DFT results

1. Cr3Ge5Se2Te6 (space group Cm): hybrid DFT (HSE06) calculated band gap Eg 0.0 eV